Computed values

amorphous InGaZnO4 of low density (5.24 g/cm³), Ga atom (neighbours O at 1.84, 1.89, 1.97 and 2.15 Å; H at 1.65 Å; nearest metal In at 3.03 Å; 1.65 Å from the defect) at an O vacancy holding one H (charge -1; as H on metal; the missing O was bonded to 1 In, 1 Ga and 1 Zn; nearest metals Ga at 1.7 Å, Zn at 1.9 Å, Zn at 2.9 Å, In at 3.2 Å and In at 3.6 Å) / r2SCAN ΔSCF (remark: not checked against measurements; a learned potential made the glass; it may ionize in a larger cell; metals trap two of the electrons, and in HSE06 such forms are almost never as stable as charge +1; without the cell's charged background, about 0.2 eV higher per unit of positive charge) / ΔBE(Ga 2p) relative to the Ga mean in the defect-free film -0.11 eV
the reaction Al(N(CH3)2)Br2* → Al(N(CH3)2)Br* + Br* on Al-terminated γ-TiAl(110) / RPBE//rev-vdW-DF2 (remark: this method puts whole depositions too far uphill) / ΔE of reaction with adsorbates at infinite separation 0.01 eV
diffusion of the Mo vacancy along the coincidence interface of tetragonal MoSi2(110) with Ta-terminated WC-type TaN(0001), 4:9 lattice match, 0.1° rotation, strains of 2.8% and 2.5% in TaN / DFT (r2SCAN) (remark: this method missed its lab check; an idealized interface) / segregation energy referenced to the identical defect in bulk MoSi₂ (negative values favor segregation) -2.39 eV
amorphous Si3N4, reaction Si-N + NH3 → Si-NH2 + H-N of one molecule with one Si-N bond, at one 1.74 Å bond picked as typical, with the attacked Si bonded to 4 N, and the leaving N to 3 Si at angles of 118° and 124° to the bond / rev-vdW-DF2 on r2SCAN+rVV10 geometries (remark: barely checked against measurements; a learned potential made the glass; other bonds change too; probably about 0.2 eV too low, to judge by coupled cluster on molecules; the highest of 2 saddles; the attacked bond doesn't fully break; a higher saddle may lie on the way) / transition-state energy relative to the gas-phase molecule and pristine glass 3.13 eV
gas-phase reaction HfCpCl3 + Si(OCH3)(OSiH3)3 → Hf(OSi(OSiH3)3)CpCl2 + CH3Cl, second reactant: a molecular model of a methoxy group; surface modeled: silica / transition-state theory with Eckart tunneling on PBE0-D3(BJ)//ωB97X-D3(BJ) (remark: not checked against measurements) / base-10 logarithm of the limiting high-pressure rate constant k∞ in cm³ molecule⁻¹ s⁻¹ at 100 °C -44.4 / base-10 logarithm of the limiting high-pressure rate constant k∞ in cm³ molecule⁻¹ s⁻¹ at 200 °C -38.8 / base-10 logarithm of the limiting high-pressure rate constant k∞ in cm³ molecule⁻¹ s⁻¹ at 300 °C -35.1 / base-10 logarithm of the limiting high-pressure rate constant k∞ in cm³ molecule⁻¹ s⁻¹ at 400 °C -32.4
Pb2ZrTiO6 (R3m), Al on Pb's site, on the 3a site with 9 O neighbours at a mean 2.77 Å / DD-RSH-CAM (remark: this method missed its lab check) / (+/0) defect level above the top of the valence band 3.08 eV / donor ionization energy (+/0) 1.31 eV
gas-phase reaction Zr(vinyl)(NMe2)3 → Zr(NMe2)3 + vinyl / ωB97M(2)//PBE0-D3(BJ) (remark: not checked against measurements) / bond dissociation enthalpy at 298 K 350.9 kJ/mol
quartz (SiO₂) (P3₂21, No. 154), H interstitial defect (Hᵢ), charge 0, spin 1/2, about C2 symmetry, nucleus: H with 6 O at 2.31 to 2.42 Å and 2 Si at 2.47 Å, part of the defect and with the most spin / r2SCAN on HSE06 geometries (remark: this charge is never the stable one) / A_iso(¹H) 1450 MHz / ¹H anisotropic hyperfine constant b (A∥ = a + 2b) 2.34 MHz / net spin within the atom's Voronoi cell 0.817 electrons
gas-phase reaction MgCl → Mg + Cl / a collision-limit estimate on CCSD(T)//PBE0-D3(BJ) (remark: not checked against measurements) / log10 of the upper-bound first-order rate constant (s⁻¹) in the high-pressure limit at 200 °C -19.5 / log10 of the upper-bound first-order rate constant (s⁻¹) in the high-pressure limit at 300 °C -13.6 / log10 of the upper-bound first-order rate constant (s⁻¹) in the high-pressure limit at 400 °C -9.5
rock-salt ZnO doped with 50 at.% Ca (cation basis), zero pressure, one Zn₂₄Ca₂₄O₄₈ SQS / DFT (LDA) (remark: the same calculation in r2SCAN+rVV10 missed its lab check) / total energy relative to the wurtzite structure -41.5 meV per formula unit
gaseous PH2Br⁺, doublet, cation of: bromophosphine / ωB97X-D3(BJ) / net Hirshfeld charge on the P atom 0.49 e / q_Hirshfeld per H atom 0.11 e / net Hirshfeld charge on the Br atom 0.30 e / Hirshfeld spin density on P 0.66 / Hirshfeld spin on each H 0.04 / Hirshfeld spin density on Br 0.25
IrLaAs (I4₁md, No. 109), at the r2SCAN equilibrium geometry / hybrid DFT (HSE06) / a-axis ρ₀λ figure of merit in the constant-mean-free-path approximation 19.1 ×10⁻¹⁶ Ω m² / ρλ along the c axis at constant λ 31.5 ×10⁻¹⁶ Ω m² / ρλ product (constant mean free path, from the direction-averaged conductivity) 22.0 ×10⁻¹⁶ Ω m²
cation–anion co-doped tetragonal ZrO₂ (P42/nmc) with Y on 3.12% of cation sites and F on 1.56% of anion sites, zero pressure, one Zr₃₁YO₆₃F SQS / r2SCAN+rVV10 (remark: this method missed its lab check) / orientationally averaged static dielectric constant, clamped cell 48.5 / smallest principal component of the clamped static dielectric tensor 18.4 / second-largest principal static permittivity at constant strain 61.5 / highest principal component of the static clamped-strain permittivity 65.4
gaseous InCl2(Me-amd), name: dichloro(N,N'-dimethylacetamidinato)indium / PBE0-D3(BJ)//ωB97X-D3(BJ) (remark: not checked against measurements) / first vertical ionization energy 8.35 eV / adiabatic ionization energy 7.96 eV / adiabatic EA 1.09 eV / vertical electron detachment energy of the anion 2.48 eV
fluorite-type CoSi2 (Fm-3m) / RPBE (remark: not checked against measurements) / combined area of the spin-up and spin-down Fermi surfaces 32.2 Å⁻² / average carrier speed at the Fermi level 7.55 ×10⁵ m/s / Fermi-level DOS per atom 0.357 states/(eV atom)
Mo₅Si₃ (I4/mcm, No. 140), (101) surface, outer planes as cut: Mo/Si/Mo/MoSi at depths of 0.0/0.4/0.6/0.8 Å, axes: 9.7 × 9.7 × 4.9 Å / optB88-vdW//rev-vdW-DF2 (remark: not checked against measurements) / WF 4.68 eV